At the r2SCAN level, ZnIn2SiO6 (space group P-6m2, no. 187) (remark: doubtful) shows a cell length c of 11.95 Å.
At the PBEsol level, W6PtPd (space group P4/mmm) (remark: doubtful: it includes the strain energy of another functional's geometry) shows a ΔH_f of 0.09 eV/atom.
At the PBEsol level, a 2D sheet of In2Te3 (+2% in-plane biaxial strain) shows an average in-plane stress (tensile positive) of 1.597 N/m.
At the PBEsol+D3(BJ) level, NaLiS2 (space group P63/mmc) (remark: doubtful: it includes the strain energy of another functional's geometry) shows a ΔH_f of -0.98 eV/atom.